{"compound": "HF-induced scission of the Si–O linkage of Si(OH)F2-OH in the aqueous phase", "system": "3 extra explicit H2O, [etchant] = 1 M, associative alternative to the lowest pathway found", "method": "r2SCAN-D4/SMD//B3LYP-D4", "remark": "this method missed its lab check; the vibrations don't confirm a saddle", "Gibbs energy of activation at 25 °C taken as the largest increase from the reactants or any preceding minimum [kJ/mol]": 35.9}
{"compound": "disilicon dinitride oxide (Si2N2O)", "space_group": "Cmc21", "system": "(B_Si + Al_Si) complex, charge -1, spin 1/2, about C1 symmetry, nucleus: N with 3 Si at 1.72 to 1.74 Å, 2.85 Å from the atom with the most spin", "method": "r2SCAN on HSE06 geometries", "remark": "in a test radical the isotropic part was over 25% off the all-electron value", "isotropic hyperfine parameter A_iso of ¹⁴N [MHz]": 4.89, "axial part b of the ¹⁴N hyperfine interaction (A∥ = a_iso + 2b) [MHz]": 1.91}
{"compound": "aluminum nitride (AlN)", "system": "(Y_Al + Ti_Al) complex, net charge +1 e", "method": "r2SCAN meta-GGA", "remark": "such values missed their lab check, which had only other elements", "ΔEB(Al 2p) w.r.t. perfect bulk (initial-state approx., 1 atom, 2.8 Å from defect center) [eV]": 0.45, "ΔEB(Al 2p) w.r.t. perfect bulk (initial-state approx., 1 atom, 3.8 Å from defect center) [eV]": 0.79, "mean initial-state Al 2p binding energy shift of 2 atoms at 4.1 Å from the defect centre, relative to the pristine crystal [eV]": 0.50, "mean initial-state Al 2p binding energy shift of 2 atoms at 4.4 Å from the defect centre, relative to the pristine crystal [eV]": 0.56}
{"compound": "vacant O site near the amorphous HfO2/monolayer WSe2 interface", "system": "at a depth of 2.5 Å in amorphous HfO2 from interface 1, 3-fold coordinated by Hf", "method": "HSE06+D3(BJ)", "remark": "one site in one model; this method missed its lab check", "isotropic hyperfine coupling constant A_iso of the 177Hf nucleus with the most spin density, charge state +1 [MHz]": 171.6}
{"compound": "cobalt disilicide (CoSi2)", "space_group": "Fm-3m", "system": "randomly distributed Ga_Si substitutional defects, c = 2.9/100 per lattice site, or 4% relative to Si sites only", "method": "DFT (PBEsol)", "ρ [g/cm³]": 5.22, "relative volume difference from the pristine crystal with the same number of sites (uncertain by 0.5 percentage points or more) [%]": 0.6}
{"compound": "beta-gallium oxide", "space_group": "C2/m", "system": "(Zn_Ga + Fe_Ga) complex, charge +1, spin 3/2, on the Ga site with 4 O at a mean 1.84 Å and the Ga site with 6 O at a mean 2.00 Å, about C1 symmetry, nucleus: O with 1 Fe at 1.86 Å and 2 Ga at 1.89 Å, 1.86 Å from the atom with the most spin", "method": "r2SCAN on HSE06 geometries", "remark": "the ground state is unsure; in a test radical the isotropic part was over 25% off the all-electron value", "¹⁷O hyperfine coupling (Axx + Ayy + Azz)/3 [MHz]": -7.25, "anisotropic ¹⁷O hyperfine coupling constant b (A∥ = a + 2b) [MHz]": -4.92}
{"compound": "zircon-type hafnium silicate", "system": "(V_O + Al_Si) complex, charge 0, spin 1/2, about Cs symmetry, nucleus: Hf with 7 O at 2.05 to 2.24 Å, 3.64 Å from the atom with the most spin", "method": "PBEsol on HSE06 geometries", "local spin population from Voronoi analysis [electrons]": 0.166}
{"compound": "bare Pnma-NiSi(010) (shortest cell edge along b)", "system": "P atom (bonded to 3 Cl, and to 2 Si of the surface) of intact adsorbed PCl3, adsorbed at an areal density of 0.89/nm²", "method": "r2SCAN+rVV10", "remark": "the thin slab distorts; the surface is metastable, as it has a lower form; at best metastable, as a reacted form is lower", "shortest P–Cl bond length [Å]": 2.08, "maximum bond distance r_max(P–Cl) [Å]": 2.39, "shortest adsorbate–surface P–Si distance [Å]": 2.39, "longest P–Si(surf) bond length [Å]": 2.56, "height above the topmost non-hydrogen atom of the adsorbate-free surface [Å]": 1.8}
{"compound": "reaction Ru(Me-amd)2(CO)2* → Ru(Me-amd)(CO)2* + Me-amd* on Ru(10-15) precovered with 5.9 O per nm²", "system": "1.69 nm² cell, Me-amd: N,N'-dimethylacetamidinate", "method": "harmonic transition-state theory on optB88-vdW//rev-vdW-DF2", "remark": "the same calculation in rev-vdW-DF2 missed its lab check on clean surfaces' barriers; the layer rearranges into a higher form than its reference, and a lower one may exist; the search may have missed a lower arrangement of the layer; may be too fast, as any rise to the separated fragments isn't counted", "decadic logarithm of the forward rate coefficient in s⁻¹ at 200 °C": 12.2, "decadic logarithm of the forward rate coefficient in s⁻¹ at 300 °C": 12.3, "decadic logarithm of the forward rate coefficient in s⁻¹ at 400 °C": 12.3, "log10 of the reactive sticking coefficient at 300 °C, neglecting site blocking by the layer": 0.0}
{"compound": "bare TiO2 rutile (110) surface", "system": "O atom (in CH3O; bonded to C, and to Ti of the surface) of the adsorbed product of the step MeOH → OMe* + H* (MeOH dissociates at a bond to H), adsorbed at an areal density of 0.87/nm²", "method": "r2SCAN ΔSCF on r2SCAN+rVV10 geometries", "remark": "not checked against measurements; the product may have lower forms", "shift in oxygen 1s binding energy from that of oxygen bonded to hydrogen and carbon in methanol vapour [eV]": -2.09, "initial-state part of the O 1s shift (relative to O bonded to H and C in gaseous MeOH) [eV]": 1.39, "final-state (screening) part of the O 1s shift (relative to O bonded to H and C in gaseous MeOH) [eV]": -3.48}
{"compound": "heavily thallium-doped 4H-SiC (P6_3mc) with 1.56% carbon-site substitution (7.6×10²⁰ cm⁻³)", "system": "neutral dopant in a periodic supercell, hexagonal site with 4 Si neighbors, undoped r2SCAN lattice parameters, 3m site symmetry, without SOC", "method": "TASK on r2SCAN geometries", "remark": "not checked against measurements; another form is close in energy, and other methods may prefer it; one dopant per cell can't show mixed charge states", "host-band free-carrier density normalised to the dopant density": 0.00}
{"compound": "Al(CH3)F–F bond-breaking step Al(CH3)F2* → Al(CH3)F* + F* on Al-terminated D023-ZrAl3(110)", "method": "optB88-vdW//rev-vdW-DF2", "remark": "this method puts whole depositions too far uphill", "ΔrE for separately adsorbed species [eV]": 0.27}
{"compound": "amorphous InGaO_x (In/Ga = 3/1)", "system": "O atom (bonded to 2 In and 1 Ga; 2.73 Å from the defect) at an O vacancy (charge +2; the missing O was bonded to 2 In and 1 Ga; nearest metals Ga at 2.3 Å, In at 2.5 Å, In at 2.5 Å, Ga at 2.6 Å and In at 2.9 Å)", "method": "HSE06 on r2SCAN geometries", "remark": "such values missed their lab check; a learned potential made the glass", "¹⁷O quadrupole coupling constant (C_Q) [MHz]": 5.65}
{"compound": "2H-molybdenum disulfide", "space_group": "P63/mmc", "system": "(Ti_Mo + Se_S) complex, 2H polytype, at the measured lattice, charge -2, atom: Se with 1 Ti at 2.52 Å, 2 Mo at 2.52 Å and 7 S at 3.18 to 3.22 Å, part of the defect", "method": "PBEsol ΔSCF on r2SCAN geometries", "remark": "such values missed their lab check, which had only other elements", "Se 3d XPS chemical shift vs. Se on the S site (q = 0) [eV]": -1.21}
{"compound": "Ti(CH3)Cl3 adsorbed on Al-terminated Al3Ti(110) precovered with 10.0 Cl per nm²", "system": "1.4 nm² cell", "method": "r2SCAN+rVV10//rev-vdW-DF2", "remark": "the same calculation in rev-vdW-DF2 missed its lab check on clean surfaces; the surface itself rearranges; an adsorbed state may be short-lived; the layer has a lower arrangement that the search missed; may include a further rebuilding of the surface", "Ead (negative = bound) [eV]": -0.44}
{"compound": "Be at the Σ5 (210)[001] symmetric tilt grain boundary in bcc Mo", "system": "one solute atom per 0.89 nm²", "method": "r2SCAN meta-GGA", "remark": "only its sign was checked against measurements", "ΔW_sep per solute atom (Rice-Wang), solute at the most stable site of either fracture surface, negative for embrittlement [eV]": 0.00, "ΔW_sep (solute at its lowest-energy fracture-surface site) [J/m^2]": 0.00}